DFT results

When LaI₂ (F4̄3m) is calculated with r2SCAN+rVV10, the formation enthalpy is -1.6 eV atom⁻¹.